First-principles data

ZnGa2SnN4 (I-4) was studied in DFT-LDA, where its calculated widest gap near the Fermi level equals 0.959 eV and its calculated gap between filled and empty levels equals 0.959 eV.
Within r2SCAN+D3(BJ), a zinc-for-scandium substitution (ZnSc) (site 1 of 2) in Y3ScO6 (R-3) (1 in 4) is found to have a calculated widest gap near the Fermi level of 4.744 eV and a calculated gap between filled and empty levels of 0.000 eV.
Within r2SCAN meta-GGA, Ag2GaBS4 (I-4) is found to have a mean electron effective mass of 0.22 electron masses.
LaPtGe3(100) (P2/m) (8.5 Å film) was studied in HSE06 hybrid DFT, where its density of states within about 0.2 eV of the Fermi level equals 0.358 states/eV per atom.
An antimony-for-tin substitution (SbSn) in ordered Sn0.2Si0.8 (C2/m) (1 in 6) was studied in vdW-DF-cx, where its calculated widest gap near the Fermi level equals 0.318 eV and its calculated gap between filled and empty levels equals 0.000 eV.
Within HISS, Nb5Ru6Pt(001) (Immm) (12.7 Å film) is found to have a density of states within about 0.2 eV of the Fermi level of 0.496 states/eV per atom.
Within DFT (PBEsol), a copper-for-tantalum substitution (CuTa) (site 2 of 2) in TaIr (Pmma) (1 in 12) is found to have a density of states within about 0.4 eV of the Fermi level of 0.708 states/eV per atom.
A hafnium-for-titanium substitution (HfTi) in Ti2WGe2 (P4/mbm) (1 in 12) was studied in DFT-LDA, where its density of states within about 0.4 eV of the Fermi level equals 0.457 states/eV per atom.
Within OFR2, a lithium-for-aluminum substitution (LiAl) (site 1 of 2) in D022 TaAl3 (1 in 27) (remark: doubtful: it includes the strain energy of another functional's geometry) is found to have a substitution energy of 0.74 eV.
Within r2SCAN+SOC, CaZnGe (P-62m) is found to have a volume of 20.3 Å³ per atom.
Within HSE12s, a neutral niobium vacancy (VNb) in Nb3N2 (R-3c) (40-atom cell) is found to have a density of states within about 0.4 eV of the Fermi level of 0.303 states/eV per atom.
TiCuGeSi(100) (P4/nmm) (7.2 Å film) was studied in HSE06 hybrid DFT (remark: doubtful: it includes the strain energy of another functional's geometry), where its surface energy equals 1.96 J/m².
An iridium-for-nickel substitution (IrNi) (site 1 of 2) in Ni4ZnO8 (R-3m) (1 in 8) was studied in r2SCAN meta-GGA (remark: not the ground state; doubtful: the cells may differ in a second way, such as a distortion that only some of them made, so their differences needn't come from the stated change), where its density of states within about 0.4 eV of the Fermi level equals 0.249 states/eV per atom and its spin polarisation near the Fermi level equals 24.51 %.
Within r2SCAN+SOC, a magnesium-for-gallium substitution (MgGa) in MAX-phase Nb2GaC (1 in 8) is found to have a density of states within about 0.4 eV of the Fermi level of 0.384 states/eV per atom.
Within BLYP, SrPdP(001) (P213) (12.7 Å film) is found to have a calculated band gap of 0.00 eV.
A neutral Pt-on-Al antisite in RuPtNi2Al4 (P4/mmm) (32-atom cell) was studied in BEEF-vdW, where its density of states within about 0.4 eV of the Fermi level equals 0.384 states/eV per atom.